{"formula": "PbSm₃C", "sg": "Pm3̄m, no. 221", "xc": "the free ion's multiplets", "free f ion's effective moment at 300 K [μB]": 1.6}
{"formula": "EuPF₆Cl", "sg": "R3m, no. 160", "xc": "the free ion's multiplets", "free f ion's effective moment at 300 K [μB]": 7.9}
{"formula": "YbSbO₄", "sg": "I4₁md, no. 109", "xc": "the free ion's multiplets", "free f ion's effective moment at 300 K [μB]": 4.5}
{"formula": "EuSO₄", "sg": "I4₁/a, no. 88", "xc": "the free ion's multiplets", "free f ion's effective moment at 300 K [μB]": 7.9}
{"formula": "NpSe₃", "sg": "Pm3̄n, no. 223", "xc": "the free ion's multiplets", "free f ion's effective moment at 300 K [μB]": 2.9}
{"formula": "YbNaSi₂O₆", "sg": "C2/c, no. 15", "xc": "the free ion's multiplets", "free f ion's effective moment at 300 K [μB]": 4.5}
{"formula": "U₇As₂N₁₀", "sg": "P3̄m1, no. 164", "xc": "the free ion's multiplets", "free f ion's effective moment at 300 K [μB]": 3.7}
{"formula": "Eu₂HF₃", "sg": "Pmn2₁, no. 31", "xc": "the free ion's multiplets", "free f ion's effective moment at 300 K [μB]": 7.9}
{"formula": "CuMgSmCa₃", "sg": "F4̄3m, no. 216", "xc": "the free ion's multiplets", "free f ion's effective moment at 300 K [μB]": 1.6}
{"formula": "NpGa6", "sg": "P4/nbm", "xc": "the free ion's multiplets", "free f ion's effective moment at 300 K [μB]": 2.9}
{"formula": "Eu2HfO5", "sg": "Imm2", "xc": "the free ion's multiplets", "free f ion's effective moment at 300 K [μB]": 3.1}
{"formula": "SnNiYb", "sg": "Pnma, no. 62", "xc": "the free ion's multiplets", "free f ion's effective moment at 300 K [μB]": 4.5}
{"formula": "Ni₂UP₂", "sg": "I4/mmm, no. 139", "xc": "the free ion's multiplets", "free f ion's effective moment at 300 K [μB]": 3.7}
{"formula": "NdIrP", "sg": "I41md", "xc": "the free ion's multiplets", "free f ion's effective moment at 300 K [μB]": 3.7}
{"formula": "Eu₃CaSe₄", "sg": "Cmmm, no. 65", "xc": "the free ion's multiplets", "free f ion's effective moment at 300 K [μB]": 7.9}
{"formula": "B-type Nd₂O₃", "sg": "C2/m, no. 12", "xc": "the free ion's multiplets", "free f ion's effective moment at 300 K [μB]": 3.7}
{"formula": "Os₂USi₂", "sg": "I4/mmm, no. 139", "xc": "the free ion's multiplets", "free f ion's effective moment at 300 K [μB]": 3.7}
{"formula": "URu2Si2", "sg": "I4/mmm", "xc": "the free ion's multiplets", "free f ion's effective moment at 300 K [μB]": 3.7}
{"formula": "Na2DyScSe4", "sg": "R-3m", "xc": "the free ion's multiplets", "free f ion's effective moment at 300 K [μB]": 10.6}
{"formula": "Sm₃CBi", "sg": "Pm3̄m, no. 221", "xc": "the free ion's multiplets", "free f ion's effective moment at 300 K [μB]": 1.6}
{"formula": "Sr2Eu2Sb2O", "sg": "I4/mmm", "xc": "the free ion's multiplets", "free f ion's effective moment at 300 K [μB]": 7.9}
{"formula": "SmMoTe5", "sg": "P-1", "xc": "the free ion's multiplets", "free f ion's effective moment at 300 K [μB]": 1.6}
{"formula": "EuBO₃", "sg": "R3m, no. 160", "xc": "the free ion's multiplets", "free f ion's effective moment at 300 K [μB]": 3.1}
{"formula": "EuBi(BO3)2", "sg": "R-3", "xc": "the free ion's multiplets", "free f ion's effective moment at 300 K [μB]": 3.1}